First-principles data

formula, symmetry, system, method, remark, result
Ag8Ba16O32Sc7Y, I4/mmm, (110) slab, r2SCAN, may be polar, surface energy 1.06 J/m²
forsterite (magnesium orthosilicate), Pnma, Li-for-Mg substitution, "the study of a defect (r2SCAN, against HSE06's band edges, with one trapped carrier's self-interaction removed)", -, "defect's formation energy in mid-gap, under the growth that favours it -0.07 eV"
BaBe2(BO3)2, Fddd, -, r2SCAN, -, net moment 0.00 μB per atom
beta-antimony tribromide, -, -, HSE06+D3, -, net moment 0.00 μB per atom
Dy4LiS5, I4/m, -, r2SCAN+rVV10, -, elongation of the equilibrium shape 1; flatness of the equilibrium shape 1.01; mean surface energy of the equilibrium shape 0.86 J/m²; formation energy of a 5 nm particle -2.116 eV per atom; sphericity of the equilibrium shape 0.82; share of the equilibrium shape on {001} 33.4 %
GePd6Sr2, C2/m, interstitial B atom, r2SCAN, -, binding energy of one added B atom 0.06 eV; volume that one added B atom takes up 15.1 Å³; change of the cell's net moment with one B atom added 0.00 μB
Ba5O2P2, Ima2, -, r2SCAN, -, volume 31.2 Å³ per atom
As3Sr2Zn2, C2/m, -, r2SCAN, -, density 5.25 g/cm³; energy above competing phases -2 meV/atom; cohesive energy 3.12 eV/atom